DFT results

HSE06 ΔSCF predicts that an added N atom (bonded to 1 O at 1.50 Å, 2 Al at 1.88 to 1.94 Å and 1 Zn at 2.19 Å; 2.1 Å into the amorphous Al2O3 from the interface) at an O vacancy with 2 N in place of 2 O beside it (charge +2; 1.2 Å into the amorphous Al2O3 from the interface) in a stack of Al₂O₃ on InGaZn₄O₇ (both amorphous) (remark: atoms' shifts narrowly missed their lab check; one small model of the interface; includes a wider rearrangement of the stack) has a core-level N 1s binding energy (on a scale that puts the mean O 1s line of the amorphous Al2O3 at 531 eV, calibrated to one measured line of each element) of 398.76 eV.
r²SCAN ΔSCF on r²SCAN+rVV10 geometries gives an N atom (in a molecule with no bond to the surface; bonded to 2 C and Si; one of 3 alike) of intact adsorbed SiH(NMe2)3 on α-cristobalite SiO2(101) with 2.4 OSiMe3 and 2.4 OH per nm² (coverage 0.61 per nm²) (remark: its lab check passed, but had no case like this; one of several forms of this termination) an E_B(N 1s) (adsorbate-free surface E_vac = 0, calibrated to one experimental line) of 403.47 eV.
r²SCAN ΔSCF on r²SCAN+rVV10 geometries predicts that an N atom (in C6H18N3Ti; bonded to 2 C and Ti; one of 2 alike) of the adsorbed product of the step Ti(NMe2)4 → Ti(NMe2)3* + NMe2* on clean (110)-oriented InP surface (areal coverage of 0.68 per square nanometer) (remark: its lab check passed, but had no case like this; the product may have lower forms) has an E_B(N 1s) (adsorbate-free surface E_vac = 0, calibrated to one experimental line) of 403.44 eV.
r²SCAN ΔSCF on r²SCAN+rVV10 geometries gives an N atom (in C5H15N2Sn; bonded to 2 C and Sn) of the adsorbed product of the step O-H* + SnMe(NMe2)3 → O-SnMe(NMe2)2* + HNMe2 on hydroxylated wurtzite ZnO(0001), with 5.6 bridging OH per nm² (coverage 0.92 per nm²) (remark: its lab check passed, but had no case like this; the slab has an unscreened polarization field; the slab's own field lowers the top's lines by roughly 0.2 eV against the substrate's; the product may have lower forms) an E_B(N 1s) (adsorbate-free surface E_vac = 0, calibrated to one experimental line) of 400.90 eV.
HSE06 ΔSCF on r²SCAN+rVV10 geometries predicts that an N atom (in C2H8AlN2; bonded to 2 H and N; accepting an H bond from N) of the adsorbed product of the step N-AlEt2* + N2H4 → N-AlEt(NHNH2)* + C2H6 (earlier: AlEt3 monomer binds at N-H and loses Et as C2H6) on AlN(101̄0) fully covered with Al-NH₂ and N-H groups (one NH₂ per top Al, one H per top N) (areal coverage of 1.08 per square nanometer) (remark: its lab check passed, but had no case like this; the product may have lower forms) has an E_B(N 1s) (adsorbate-free surface E_vac = 0, calibrated to one experimental line) of 404.08 eV and a N 1s core-level shift with respect to the substrate line of 3.14 eV.
PBEsol ΔSCF on r²SCAN+rVV10 geometries gives an N atom (bonded to 2 C and Sn, and to Hf of the surface; one of 2 alike) of intact adsorbed Sn(NMe2)4 on fluorinated monoclinic HfO₂(1̄11) surface (18.3 F/nm²) (areal coverage of 0.76 per square nanometer) (remark: its lab check passed, but had no case like this; the surface is metastable, as it has a lower form; a bond of the surface opens) an E_B(N 1s) (adsorbate-free surface E_vac = 0, calibrated to one experimental line) of 406.10 eV.
PBEsol ΔSCF on r²SCAN+rVV10 geometries predicts that an N atom (bonded to 2 C and Hf; one of 2 alike) of intact adsorbed Hf(NEtMe)4 on half-monolayer (2×1) phase of O in triply coordinated sites on Mo(110) (areal coverage of 0.55 per square nanometer) (remark: its lab check passed, but had no case like this; at best metastable, as a reacted form is lower) has a N 1s core-level binding energy (CLBE, Fermi-level reference, aligned to one measured peak) of 397.49 eV.
r²SCAN ΔSCF on r²SCAN+rVV10 geometries gives an N atom (bonded to 2 C and Hf; N-C 1.45 to 1.46 Å, N-Hf 2.06 Å) of intact adsorbed Hf(NEt2)4 on (2×2)-O/Ru(0001) (0.25 ML, hcp hollow) (areal coverage of 0.57 per square nanometer) (remark: its lab check passed, but had no case like this; a charge-transfer final state, so the main line may lie higher) a N 1s core-level binding energy (CLBE, Fermi-level reference, aligned to one measured peak) of 397.05 eV.